Computed values

[r²SCAN ΔSCF on r²SCAN+rVV10 geometries] CH₃-functionalized a-SiO₂ with 4.1 Si-CH₃ sites per nm², O atom (in C2H4O2; bonded to C, and to Si of the surface) of reacted acetic acid (turned into C3H7O2 (with CH3 from the slab, on Si)), at a coverage of 0.69/nm² (remark: its lab check passed, but had no case like this; one small patch, and a learned potential made the glass; other products may be lower): oxygen 1s ionisation energy referred to the adsorbate-free surface's vacuum level after calibration against a single measured line = 536.73 eV, O 1s core-level shift with respect to the substrate line = -0.60 eV, initial-state contribution to the O 1s core-level shift relative to the substrate peak = -0.49 eV, O 1s core-level shift from the substrate line (final-state part only) = -0.11 eV